Compound; Space group; Case; Theory; Work function [eV]
rhombohedral HfZr₃O; R3̄; (112̄6) facet; r2SCAN; 3.65
VAs; Cmcm; (110) surface; r2SCAN; 5.03
tetragonal Hf₃Ge; P4₂/n; (110) facet; r2SCAN; 3.51
triclinic ScTi₇Ta₈C₁₆; P1̄; (302̄) facet; r2SCAN; 3.67
tetragonal HfNi₂Si₂; I4/mmm; (103) facet, spin-paired calculation; r2SCAN; 4.50
tetragonal Ho₂Cu₂Zn; P4/mbm; (211) facet; r2SCAN; 3.50
tetragonal Zr₂AlSi₂; P4/mbm; (110) facet; r2SCAN; 3.86
tetragonal TbCdSn₂; P4/mmm; (212) facet; r2SCAN; 3.91
monoclinic Mn₅Fe₅Ga₂; C2/m; (201̄) facet; r2SCAN; 4.12
tetragonal RhGa₅; I4/mcm; (001) facet; r2SCAN; 4.42
monoclinic Tb₂Ir₂Hg; C2/c; (010) facet; r2SCAN; 3.61
Pd4Cu3Sb; Pmma; (221) surface; r2SCAN+rVV10; 4.88